Computed values

When the transition state of the gas-phase protolysis GeH4 + H2O2 → GeH3OOH + H2 (singlet path) is calculated with ωB97X-D3(BJ), the Ge-H distance (breaking bond) is 1.90 Å, the Ge-H Mayer bond order (breaking bond) is 0.48, the H-O distance (breaking bond) is 1.18 Å, the H-O Mayer bond order (breaking bond) is 0.47, the Ge-O distance (forming bond) is 2.06 Å and the Ge-O Mayer bond order (forming bond) is 0.51. When the transition state of the gas-phase ligand exchange GeH4 + Al(N(CH3)2)3 → GeH3N(CH3)2 + AlH(N(CH3)2)2 (singlet path) is calculated with ωB97X-D3(BJ), the Ge-H distance (breaking bond) is 1.76 Å, the Ge-H Mayer bond order (breaking bond) is 0.49, the Al-N distance (breaking bond) is 1.91 Å, the Al-N Mayer bond order (breaking bond) is 0.73, the Ge-N distance (forming bond) is 2.14 Å and the Ge-N Mayer bond order (forming bond) is 0.45. When the transition state in the aqueous cleavage of the Ge-H bond of GeH2(GeH3)-H (a cluster model of germanium) by water (helped by H3PO4) (3 further explicit waters, etchant at 1 mol/L, direct path with no adduct; at this point: Ge-O forms, Ge-H breaks and 2 H transfers) is calculated with B3LYP-D4/C-PCM, the Ge-H distance (bond to the leaving group) is 1.788 Å, the magnitude of the imaginary frequency is 761 cm-1, the Ge-O distance (forming bond) is 2.293 Å and the angle between the forming bond and the bond to the leaving group is 174 degrees. We ran B3LYP-D4/C-PCM on the transition state in the aqueous cleavage of the Ge-H bond of Ge(GeH3)3-H (a cluster model of germanium) by NH2O⁻ (3 further explicit waters, etchant at 1 mol/L, direct path with no adduct; at this point: Ge-O forms, Ge-H breaks and H transfer) and found that its Ge-H distance (bond to the leaving group) is 2.200 Å, its magnitude of the imaginary frequency is 711 cm-1, its Ge-O distance (forming bond) is 1.935 Å and its angle between the forming bond and the bond to the leaving group is 178 degrees.